First-principles data

| crystal | system | method | remark | result |
|---|---|---|---|---|
| near-interface Ga dangling bond backed by three As, Al2O3 on In0.5Ga0.5As(110) | 1.2 Å into the In0.5Ga0.5As from interface 1, the upper (110) face of In0.5Ga0.5As against Al2O3, total charge 0, reaction: Ga• + NH3 → Ga-NH2 + H | HSE06 | one path at one site in one model; the dangling bond's spin starts on another atom; the released atom ends up bonded, not free; not checked against measurements | initial-state energy, EIS, with the lone neutral dangling bond and NH3 in the gas phase as the energy zero 0.15 eV; ETS relative to neutral DB + NH3(g) 1.30 eV; final-state energy, EFS, with the bare neutral dangling bond and NH3 in the gas phase as the energy zero -0.52 eV |
| Ge_2Si≡Ge• near SiO2 on relaxed Si0.25Ge0.75(001) | 0.5 Å into the Si0.25Ge0.75 from interface 2, total charge 0, reaction: Ge• + NH3 → Ge-NH2 + H | HISS | one path at one site in one model; the bonds that change differ from those named; the released atom ends up bonded, not free; an end point may not be fully relaxed; the reactants have a lower arrangement; not checked against measurements | initial-state energy, EIS, with the lone neutral dangling bond and NH3 in the gas phase as the energy zero 0.07 eV |